DFT results

Task: estimate the r2SCAN+rVV10 shifted to the HSE06 gap result for RbAgHfTe$_3$ in No. 11.
Answer: n(0) 2.96, ε$_∞$ 8.75, real refractive index (589 nm) 3.21, Δn (long-wavelength limit) 0.491, birefringence (λ = 589 nm) 0.620 and lowest photon energy with direct absorption coefficient α$_{dir}$ ≥ 1 μm⁻¹ 1.05 eV

Q: What does r2SCAN+rVV10 shifted to the HSE06 gap give for α-GeTe?
A: The n(0) is 5.77, the ε$_∞$ is 33.3, the real refractive index (589 nm) is 5.84, the Δn (long-wavelength limit) is 0.554, the birefringence (λ = 589 nm) is 0.500 and the lowest photon energy with direct absorption coefficient α$_{dir}$ ≥ 1 μm⁻¹ is 0.98 eV.
In experiments on it, the refractive index is 6 (distorted rock-salt, electronic part, low-frequency (long-wavelength) limit) and the electronic permittivity is 36 (295 K).

Task: estimate the r2SCAN+rVV10 shifted to the HSE06 gap result for Ca$_2$AlO$_3$Cl in No. 129.
Answer: n(0) 1.79, ε$_∞$ 3.20, real refractive index (589 nm) 1.81, Δn (long-wavelength limit) 0.023, birefringence (λ = 589 nm) 0.025 and Abbe coefficient 56

Task: estimate the r2SCAN shifted to the HSE06 gap + spin-orbit coupling result for K$_4$TlF$_5$ in No. 87.
Answer: n(0) 1.56, ε$_∞$ 2.43, real refractive index (589 nm) 1.58, Δn (long-wavelength limit) 0.017, birefringence (λ = 589 nm) 0.022 and Abbe coefficient 33

Q: What does r2SCAN+rVV10 shifted to the HSE06 gap give for YHI2 in R3m?
A: The n(0) is 2.31, the ε$_∞$ is 5.35, the real refractive index (589 nm) is 2.43, the Δn (long-wavelength limit) is 0.022, the birefringence (λ = 589 nm) is 0.037 and the Abbe coefficient is 16.

Q: What does r2SCAN+rVV10 shifted to the HSE06 gap give for C$_{26}$H$_{38}$N$_2$ in No. 2?
A: The n(0) is 1.68, the ε$_∞$ is 2.83, the real refractive index (589 nm) is 1.71, the Δn (long-wavelength limit) is 0.193, the birefringence (λ = 589 nm) is 0.216 and the Abbe coefficient is 35.

Task: estimate the r2SCAN+rVV10 shifted to the HSE06 gap result for C$_{19}$H$_{15}$N$_3$ in No. 2.
Answer: n(0) 1.84, ε$_∞$ 3.40, real refractive index (589 nm) 1.91, Δn (long-wavelength limit) 0.340, birefringence (λ = 589 nm) 0.400 and Abbe coefficient 17

Task: estimate the r2SCAN shifted to the HSE06 gap result for La$_2$ZnPtO$_6$ in No. 12.
Answer: n(0) 2.30, ε$_∞$ 5.29, real refractive index (589 nm) 2.38, Δn (long-wavelength limit) 0.067, birefringence (λ = 589 nm) 0.076 and Abbe coefficient 22